{"compound": "O interstitial in amorphous In-Ga-Zn-O (In:Ga:Zn = 5:1:6)", "system": "peroxide configuration when the defect charge is 0, one O coordinated by Zn (2.04 Å) and In (2.22 Å), the other by three In (2.36, 2.44, 2.47 Å)", "method": "DD-PBE0", "remark": "a learned potential made the glass; not checked against measurements, and a related check on crystals missed; a single hole may be bound too weakly; one site in one model; includes a lasting rearrangement of the glass", "effective U of the defect [eV]": -0.98}
{"compound": "N_O in amorphous In-Ga oxide (In:Ga = 1:5)", "system": "O site originally coordinated by two Ga at 1.87 and 1.89 Å and one In at 2.13 Å", "method": "r²SCAN", "remark": "a learned potential made the glass; not checked against measurements, and a related check on crystals missed; a single hole may be bound too weakly; one site in one model", "effective U of the defect [eV]": 0.08}
{"compound": "an N vacancy near the interface of SiO2 on the polar faces of GaN", "system": "5.9 Å into the GaN from interface 2, the N face, (000-1), of GaN against SiO2, at a site bonded to 4 Ga", "method": "HSE06", "remark": "one site in one model; this method missed its lab check", "U_eff (q = +1) [eV]": 2.64, "U_eff (q = 0) [eV]": 0.07}
{"compound": "interstitial H near the interface of amorphous Al2O3 on amorphous InGaZnO4", "system": "4.5 Å into the amorphous InGaZnO4 from interface 1, bonded to 1 O at charge +1, bonded to 1 Ga at charge -1", "method": "TASK", "remark": "one site in one model; the H stays a proton, with its electrons on the stack's own atoms; its depth differs with its charge; the same calculation in HSE06 missed its lab check", "U_eff (q = 0) [eV]": -2.13}
{"compound": "a Si dangling bond (backed by three O) near the interface of nitrided SiO2 on Si(110)", "system": "6.1 Å into the amorphous SiO2 from interface 1", "method": "TASK", "remark": "one site in one model; the same calculation in HSE06 missed its lab check", "U_eff (q = 0) [eV]": 2.01}
{"compound": "V_O defect in the interface region of a-HfO2 on a-InGa3Zn2O8", "system": "d = 4.1 Å from interface 1 into a-InGa3Zn2O8, first shell 1 Ga / 2 In", "method": "HISS", "remark": "one site in one model; a nearby site is lower; a lower structure may be missing; the same calculation in HSE06 missed its lab check", "U_eff (q = +1) [eV]": -0.46}
{"compound": "O interstitial in an amorphous In-Zn mixed oxide (In:Zn = 1:1 by moles of metal)", "system": "at a site where it rests at charge 0 as a peroxide ion, with O bonded to Zn at 2.04 Å, In at 2.19 Å, In at 2.21 Å, and O bonded to Zn at 2.16 Å, In at 2.23 Å", "method": "HISS", "remark": "a learned potential made the glass; not checked against measurements, and a related check on crystals missed; a single hole may be bound too weakly; one site in one model", "effective U of the defect [eV]": -0.16}
{"compound": "interstitial O in amorphous In-Ga-Zn oxide (In:Ga:Zn = 4:1:1)", "system": "at a site where it rests at charge 0 as a peroxide ion, with O bonded to In at 2.32 Å, In at 2.35 Å, Zn at 2.49 Å, and O bonded to In at 2.24 Å, In at 2.27 Å, In at 2.62 Å", "method": "DD-PBE0", "remark": "a learned potential made the glass; not checked against measurements, and a related check on crystals missed; a single hole may be bound too weakly; one site in one model; includes a lasting rearrangement of the glass", "effective U of the defect [eV]": -0.92}
{"compound": "interstitial O2 in low-density a-InGaZnO4 (5.53 g/cm³)", "system": "next to a void, where at charge 0 it settles as molecular O2 in the triplet state, both O atoms lacking bonds to metal cations", "method": "HSE06 (relaxed in HSE06)", "remark": "a learned potential made the glass; not checked against measurements, and a related check on crystals missed; one site in one model; includes a lasting rearrangement of the glass", "effective U of the defect [eV]": 0.00}
{"compound": "interstitial O in amorphous In-Ga-Zn oxide (In:Ga:Zn = 1:3:2)", "system": "at a site where it rests at charge 0 as a peroxide ion, with O bonded to Ga at 1.89 Å, In at 2.13 Å, and O bonded to Ga at 1.93 Å, In at 2.55 Å", "method": "HISS", "remark": "a learned potential made the glass; not checked against measurements, and a related check on crystals missed; a single hole may be bound too weakly; one site in one model", "effective U of the defect [eV]": -1.31}
{"compound": "O interstitial in an amorphous In-Ga mixed oxide (In:Ga = 1:1 by moles of metal)", "system": "at a site where it rests at charge 0 as a peroxide ion, with O bonded to Ga at 1.95 Å, and O bonded to Ga at 1.92 Å, Ga at 1.96 Å", "method": "HSE06 (relaxed in HSE06)", "remark": "a learned potential made the glass; not checked against measurements, and a related check on crystals missed; one site in one model", "effective U of the defect [eV]": -0.21}
{"compound": "•Si≡N3 defect near the interface of Si3N4 on polar-face GaN", "system": "GaN(000-1)/a-Si3N4, N face, interface 2, distance 5.1 Å into a-Si3N4", "method": "HISS", "remark": "one site in one model; the same calculation in HSE06 missed its lab check", "U_eff (q = 0) [eV]": 1.56}
{"compound": "an O vacancy near the interface of amorphous Al2O3 on amorphous In3GaZn2O8", "system": "2.0 Å into the amorphous Al2O3 from interface 1, at a site bonded to 2 Al + 1 In", "method": "HSE06", "remark": "one site in one model; a nearby site is lower; a lower state of another sort isn't counted; includes a wider rearrangement of the stack; not converged with the cell's size; a lower structure may be missing; this method missed its lab check", "U_eff (q = +1) [eV]": -1.05}
{"compound": "O interstitial in amorphous In-Ga-Zn-O (In:Ga:Zn = 1:2:1)", "system": "site hosting a peroxide anion at net defect charge 0, cation–O distances 1.89 Å (Ga) and 2.09 Å (Zn) for one atom, 2.03 Å (Zn) and 2.16 Å (In) for the other", "method": "HISS", "remark": "a learned potential made the glass; not checked against measurements, and a related check on crystals missed; a single hole may be bound too weakly; one site in one model; a lower form of another sort isn't counted", "effective U of the defect [eV]": -1.93}
{"compound": "near-interfacial nitrogen vacancy in the Al2O3/GaN(0001) system", "system": "3.5 Å deep in GaN from interface 2, the N-polar (000-1) face of GaN in contact with Al2O3, 4-fold Ga coordinated", "method": "r²SCAN", "remark": "one site in one model; the same calculation in HSE06 missed its lab check", "U_eff (q = +1) [eV]": 2.36, "U_eff (q = 0) [eV]": 0.07}
{"compound": "N on O's site in amorphous In-Ga-Zn oxide (In:Ga:Zn = 2:1:1)", "system": "at an O site originally bonded to Zn at 1.98 Å, In at 2.07 Å, In at 2.15 Å, In at 2.28 Å", "method": "r²SCAN", "remark": "a learned potential made the glass; not checked against measurements, and a related check on crystals missed; a single hole may be bound too weakly; one site in one model", "effective U of the defect [eV]": -0.49}
{"compound": "near-interfacial oxygen vacancy in the Al2O3/Al0.25Ga0.75N(0001) system", "system": "0.8 Å into amorphous Al2O3 from interface 1, Ga face (0001) of Al0.25Ga0.75N against Al2O3, site bonded to 2 Al + 1 Ga", "method": "HISS", "remark": "one site in one model; a nearby site is lower; a lower state of another sort isn't counted; a lower structure may be missing; the same calculation in HSE06 missed its lab check", "U_eff (q = +1) [eV]": -0.07}
{"compound": "interstitial H atom in the vicinity of the a-HfO2/a-SiO2 interface", "system": "site in a-SiO2 at 2.5 Å from interface no. 2, bound to 1 O in the +1 state and to 1 Si in the -1 state", "method": "HSE06", "remark": "one site in one model; includes a wider rearrangement of the stack; the H stays a proton, with its electrons on the stack's own atoms; not converged with the cell's size; this method missed its lab check", "U_eff (q = 0) [eV]": -2.54}
{"compound": "interstitial H near the interface of HfO2/SiO2 on Si0.5Ge0.5(001) strained to Si", "system": "0.3 Å into the Si0.5Ge0.5 from interface 1, the upper (001) face of Si0.5Ge0.5 against SiO2, bonded to 1 Ge + 1 Si at charge +1, bonded to 1 Si at charge -1", "method": "r²SCAN", "remark": "one site in one model; a lower state of another sort isn't counted; the same calculation in HSE06 missed its lab check", "U_eff (q = 0) [eV]": -0.16}
{"compound": "interstitial O atom in the vicinity of the a-SiO2/a-InGaZnO4 interface", "system": "2.9 Å into the amorphous InGaZnO4 from interface 2, bonded to 2 O + 1 Zn at charge +2, bonded to 1 In + 1 Si + 2 Zn at charge -2", "method": "TASK", "remark": "one site in one model; includes a wider rearrangement of the stack; not converged with the cell's size; an unsure charge correction; its depth differs with its charge; the same calculation in HSE06 missed its lab check", "U_eff (q = -1) [eV]": -0.47}
{"compound": "O interstitial in an amorphous In-Zn mixed oxide (In:Zn = 5:1 by moles of metal)", "system": "site with a peroxo group for q = 0, binding Zn (1.95 Å) and In (2.36 Å) through one O, Zn (2.12 Å) and In (2.15 Å) through the other", "method": "DD-PBE0", "remark": "a learned potential made the glass; not checked against measurements, and a related check on crystals missed; a single hole may be bound too weakly; one site in one model", "effective U of the defect [eV]": -1.44}
{"compound": "H interstitial near the interfaces of a Hf0.5Zr0.5O2/SiO2/Si(001) gate stack", "system": "1.0 Å into the Si from interface 1, the upper (001) face of Si against SiO2, bonded to 2 Si at charge +1, bonded to 1 Si at charge -1", "method": "TASK", "remark": "one site in one model; a lower state of another sort isn't counted; not converged with the cell's size; its depth differs with its charge; the same calculation in HSE06 missed its lab check", "U_eff (q = 0) [eV]": -0.94}
{"compound": "self-trapped holes (a peroxide at charge +2) in amorphous In-Ga-Zn oxide (In:Ga:Zn = 3:1:1)", "system": "on atoms within a few Å of an O site at the top of the valence band, originally bonded to Zn at 1.87 Å, Ga at 1.92 Å, In at 2.03 Å", "method": "HSE06 (relaxed in HSE06)", "remark": "a learned potential made the glass; not checked against measurements, and a related check on crystals missed; one site in one model", "effective U of the defect [eV]": -0.23}
{"compound": "interstitial H near the interface of HfO2/SiO2 on Si(001)", "system": "0.2 Å into the Si from interface 1, the upper (001) face of Si against SiO2, bonded to 2 Si at charge +1, bonded to 1 Si at charge -1", "method": "TASK", "remark": "one site in one model; the same calculation in HSE06 missed its lab check", "U_eff (q = 0) [eV]": -0.02}